[PBEsol] hexagonal diamond Si (P6₃/mmc), +1% biaxial strain in the (11-20) plane: E_strain = 2.640 meV atom⁻¹, average in-plane stress (tensile positive) = 2.088 GPa
[SevenNet-l3i5 (machine-learned potential)] AlB2-type ZrB₂, -0.8% uniaxial strain along [1-100]: E_strain = 0.797 meV atom⁻¹, uniaxial normal stress (compression negative) = -3.085 GPa
[r²SCAN] monoclinic WO₃ (P2₁/c), -3% uniaxial strain along [100], other dimensions held: E_strain = 1.583 meV atom⁻¹, uniaxial normal stress (compression negative) = -2.675 GPa
[PBEsol] Al4GeO8 (C2/m), -2% uniaxial strain along [100]: E_strain = 1.916 meV atom⁻¹, uniaxial normal stress (compression negative) = -3.018 GPa
[PBEsol] 2H-Ge, +2.4% biaxial strain in the (0001) plane, other dimensions held: E_strain = 13.04 meV atom⁻¹, average in-plane stress (tensile positive) = 3.599 GPa
[PBEsol] monoclinic Ba₄SiGeS₄Se₄ (Pm), -1.5% uniaxial strain along [010]: E_strain = 1.217 meV atom⁻¹, uniaxial normal stress (compression negative) = -0.956 GPa
[GFN1-xTB (tight binding)] graphite (C) (P6₃/mmc), +2.4% shear strain between [11-20] and [0001]: E_strain = 0.016 meV atom⁻¹, σ_shear = 0.026 GPa
[PBEsol] thortveitite (Sc2Si2O7) (C2/m), -3% biaxial strain in the (100) plane: E_strain = 15.64 meV atom⁻¹, average in-plane stress (tensile positive) = -7.338 GPa
[r2SCAN+D3(BJ)-ATM] tetragonal SnCeO₄ (P4/mmm), -1.5% biaxial strain in the (001) plane: E_strain = 8.153 meV atom⁻¹, average in-plane stress (tensile positive) = -7.314 GPa
[PBEsol] trigonal PtKO₆I (P312), +0.75% biaxial strain in the (11-20) plane: E_strain = 0.515 meV atom⁻¹, average in-plane stress (tensile positive) = 0.702 GPa
[PET-OMat-S (machine-learned potential)] monoclinic Y₂MgF₈ (C2/m), +3% uniaxial strain along [010], other dimensions held: E_strain = 6.970 meV atom⁻¹, uniaxial normal stress (compression negative) = 5.350 GPa
[PET-OMat-S (machine-learned potential)] CoPd5 (P-62m), +1.5% biaxial strain in the (10-10) plane: E_strain = 4.677 meV atom⁻¹, average in-plane stress (tensile positive) = 3.454 GPa
[r2SCAN+rVV10] rhombohedral WS₂, +1% uniaxial strain along [11-20], other dimensions held: E_strain = 1.361 meV atom⁻¹, uniaxial normal stress (compression negative) = 2.489 GPa
[PBEsol] fergusonite LaNbO4 (C2/c), -1.6% uniaxial strain along [001]: E_strain = 1.678 meV atom⁻¹, uniaxial normal stress (compression negative) = -2.501 GPa
[optB88-vdW] tetragonal NiPd₂Sc₃ (P4/mmm), -3% uniaxial strain along [110] (remark: doubtful): E_strain = 5.202 meV atom⁻¹
[PBEsol] orthorhombic AlSc₆N₇ (Immm), +1.6% biaxial strain in the (001) plane, other dimensions held (remark: doubtful: two programs disagree under PBEsol): E_strain = 9.034 meV atom⁻¹